{"compound": "Ga in place of one Ru atom 1.3 Å below the Al-terminated RuAl(100) surface", "method": "rev-vdW-DF2", "height of Ga relative to the top atomic plane of the clean surface [Å]": -1.55, "Ga off-centering distance [Å]": 0.29, "shortest d(Ga–Al) [Å]": 2.62, "shortest d(Ga–Ru) [Å]": 2.65, "atoms-in-molecules (AIM) charge of gallium [e]": -0.50, "maximum host-atom displacement [Å]": 0.18}
{"compound": "Ga_Ta in Al3Ta(110) (Al-terminated, site depth 4.0 Å)", "system": "Ga relaxes off the site", "method": "rev-vdW-DF2", "height of Ga relative to the top atomic plane of the clean surface [Å]": -3.08, "Ga off-centering distance [Å]": 0.90, "shortest d(Ga–Al) [Å]": 2.67, "shortest d(Ga–Ta) [Å]": 3.23, "atoms-in-molecules (AIM) charge of gallium [e]": -0.93, "maximum host-atom displacement [Å]": 0.64}
{"compound": "single Ga_Al defect 1.1 Å beneath the Al-terminated Al3Ti(110) surface", "method": "rev-vdW-DF2", "height of Ga relative to the top atomic plane of the clean surface [Å]": -0.99, "Ga off-centering distance [Å]": 0.12, "shortest d(Ga–Ti) [Å]": 2.70, "shortest d(Ga–Al) [Å]": 2.75, "atoms-in-molecules (AIM) charge of gallium [e]": -0.82, "maximum host-atom displacement [Å]": 0.03}
{"compound": "substitutional Ga at the Ti site 4.2 Å below the Al-terminated γ-TiAl(110) surface", "system": "indices of the four-atom cell", "method": "rev-vdW-DF2", "height of Ga relative to the top atomic plane of the clean surface [Å]": -4.15, "Ga off-centering distance [Å]": 0.01, "shortest d(Ga–Ti) [Å]": 2.69, "shortest d(Ga–Al) [Å]": 2.86, "atoms-in-molecules (AIM) charge of gallium [e]": -0.88, "maximum host-atom displacement [Å]": 0.12}
{"compound": "Ga_Si defect 4.2 Å beneath the Si-terminated MnP-type RhSi(011) surface", "system": "axes b < a < c", "method": "rev-vdW-DF2", "height of Ga relative to the top atomic plane of the clean surface [Å]": -4.23, "Ga off-centering distance [Å]": 0.05, "shortest d(Ga–Rh) [Å]": 2.46, "shortest d(Ga–Si) [Å]": 2.68, "atoms-in-molecules (AIM) charge of gallium [e]": 0.52, "maximum host-atom displacement [Å]": 0.09}
{"compound": "substitutional Ga at the Al site 4.1 Å below the Al/Co-terminated CoAl(110) surface", "method": "rev-vdW-DF2", "height of Ga relative to the top atomic plane of the clean surface [Å]": -4.12, "Ga off-centering distance [Å]": 0.00, "shortest d(Ga–Co) [Å]": 2.44, "shortest d(Ga–Al) [Å]": 2.85, "atoms-in-molecules (AIM) charge of gallium [e]": 0.17, "maximum host-atom displacement [Å]": 0.02}
{"compound": "Ga in place of one Cu atom 2.5 Å below the Cu(110) surface", "method": "rev-vdW-DF2", "height of Ga relative to the top atomic plane of the clean surface [Å]": -2.47, "Ga off-centering distance [Å]": 0.00, "shortest d(Ga–Cu) [Å]": 2.51, "atoms-in-molecules (AIM) charge of gallium [e]": 0.29, "maximum host-atom displacement [Å]": 0.04}
{"compound": "single substitutional Ga impurity in the surface plane of Ta(110)", "method": "rev-vdW-DF2", "height of Ga relative to the top atomic plane of the clean surface [Å]": 0.01, "Ga off-centering distance [Å]": 0.01, "shortest d(Ga–Ta) [Å]": 2.83, "atoms-in-molecules (AIM) charge of gallium [e]": -0.59, "maximum host-atom displacement [Å]": 0.08}
{"compound": "Ga in place of one Sc atom 2.6 Å below the Al/Sc-terminated Al3Sc(111) surface", "method": "rev-vdW-DF2", "height of Ga relative to the top atomic plane of the clean surface [Å]": -2.35, "Ga off-centering distance [Å]": 0.23, "shortest d(Ga–Al) [Å]": 2.85, "atoms-in-molecules (AIM) charge of gallium [e]": -0.48, "maximum host-atom displacement [Å]": 0.06}